First-principles data

CsCl-type MgSc by DFT-PBEsol => bulk modulus 52 GPa
half-Heusler NiTiGe in #216 by DFT-PBEsol => bulk modulus 160 GPa
wolframite-type scandium tantalate by PET-OMAD-S (machine-learned potential) => bulk modulus 176 GPa
ZnLa in #221 by DFT-PBEsol => bulk modulus 53 GPa